First-principles data

Si–Ge bond cleavage in Si(GeH3)F2-GeH3 (a cluster model of SiGe) by F⁻ in aqueous solution, 3 further explicit waters, etchant at 1 mol/L, associative path by ωB97M-V/C-PCM//B3LYP-D4 (remark: this method missed its lab check) -> Gibbs energy ΔG of the post-reactive complex relative to the reactants at infinite separation (25 °C) -119.4 kJ mol⁻¹
aqueous cleavage of the Si-O bond of Si(OH)2(O⁻)-OSiH3 (a cluster model of SiO2 in an alkali) by water (helped by H3PO4), 3 further explicit waters, etchant at 1 mol/L, associative path by r2SCAN-D4/SMD//B3LYP-D4 (remark: this method missed its lab check) -> Gibbs energy ΔG of the post-reactive complex relative to the reactants at infinite separation (25 °C) -49.0 kJ mol⁻¹
splitting of Sc(OH)2(H2O)-OSc(OH)2(H2O) (Sc2O3 model cluster) at the Sc–O bond by H2O2 (its O–O bond remaining unbroken) under aqueous conditions, 3 further explicit waters, etchant at 1 mol/L, a path on which the metal first binds the new group by LC-ωPBE-D3(BJ)/SMD//B3LYP-D4 (remark: this method missed its lab check; includes the metal's uptake of water; the metal may hold too few waters; forms with a further bridge, which can be much lower, were left out) -> Gibbs energy ΔG of the post-reactive complex relative to the reactants at infinite separation (25 °C) -40.6 kJ mol⁻¹
the aqueous cleavage of the Si-O bond of SiF3-OPO(OH)2 (a cluster model of phosphosilicate glass) by water (helped by H3PO4), 3 further explicit waters, etchant at 1 mol/L, associative path by r2SCAN-D4/SMD//B3LYP-D4 (remark: this method missed its lab check) -> Gibbs energy ΔG of the post-reactive complex relative to the reactants at infinite separation (25 °C) -36.4 kJ mol⁻¹
the aqueous cleavage of the Si-N bond of Si(NHSiH3)(NH2)2-NH2 (a cluster model of silicon nitride) by F⁻, 3 further explicit waters, etchant at 1 mol/L, associative path by PBE0-D3(BJ)/SMD//B3LYP-D4 (remark: this method missed its lab check) -> Gibbs energy ΔG of the post-reactive complex relative to the reactants at infinite separation (25 °C) -1.2 kJ mol⁻¹
the aqueous cleavage of the Si-Si bond of SiH2(OH)-SiH2SiH3 (a cluster model of silicon) by F⁻, 3 further explicit waters, etchant at 1 mol/L, associative path by LC-ωPBE-D3(BJ)/SMD//B3LYP-D4 (remark: this method missed its lab check) -> Gibbs energy ΔG of the post-reactive complex relative to the reactants at infinite separation (25 °C) -45.5 kJ mol⁻¹
Si–Sn bond cleavage in SiH3-SnH3 (a cluster model of SiGeSn) by F⁻ in aqueous solution, 3 further explicit waters, etchant at 1 mol/L, associative path by r2SCAN-D4/SMD//B3LYP-D4 (remark: this method missed its lab check) -> Gibbs energy ΔG of the post-reactive complex relative to the reactants at infinite separation (25 °C) -6.5 kJ mol⁻¹
In-N bond breaking by H3PO4(aq) in InN modeled as an In(OH)2(H2O)-NHIn(OH)2(H2O) cluster, 3 further explicit waters, etchant at 1 mol/L, a path on which the metal first binds the new group by LC-ωPBE-D3(BJ)/SMD//B3LYP-D4 (remark: this method missed its lab check; includes the metal's uptake of water; the metal may hold too few waters; forms with a further bridge, which can be much lower, were left out) -> Gibbs energy ΔG of the post-reactive complex relative to the reactants at infinite separation (25 °C) -79.2 kJ mol⁻¹
aqueous cleavage of the Al-N bond of Al(OH)2(H2O)-NHAl(OH)2(H2O) (a cluster model of AlN) by H2O2 (keeping its O-O bond), 3 further explicit waters, etchant at 1 mol/L, a path on which the metal first binds the new group by ωB97M-V/C-PCM//B3LYP-D4 (remark: this method missed its lab check; includes the metal's uptake of water; the metal may hold too few waters; forms with a further bridge, which can be much lower, were left out) -> Gibbs energy ΔG of the post-reactive complex relative to the reactants at infinite separation (25 °C) -25.3 kJ mol⁻¹
Ge-Cl bond breaking in Ge(OH)3-Cl (etchant: H3PO4, solvent: water), 3 further explicit waters, etchant at 1 mol/L, associative path by PBE0-D3(BJ)/SMD//B3LYP-D4 (remark: this method missed its lab check) -> Gibbs energy ΔG of the post-reactive complex relative to the reactants at infinite separation (25 °C) 7.0 kJ mol⁻¹
Si–Ge scission by HF2⁻(aq) in SiGe underneath its native oxide (cluster model: Si(OSiH3)2(GeH3)-GeH3), 3 further explicit waters, etchant at 1 mol/L, associative path by ωB97M-V/C-PCM//B3LYP-D4 (remark: this method missed its lab check) -> Gibbs energy ΔG of the post-reactive complex relative to the reactants at infinite separation (25 °C) -99.1 kJ mol⁻¹
Ge-Ge bond cleavage in GeH(GeH3)(OH)-GeH3 (a cluster model of germanium) by OH⁻ in aqueous solution, 3 further explicit waters, etchant at 1 mol/L, associative path by PBE0-D3(BJ)/SMD//B3LYP-D4 (remark: this method missed its lab check) -> Gibbs energy ΔG of the post-reactive complex relative to the reactants at infinite separation (25 °C) 25.5 kJ mol⁻¹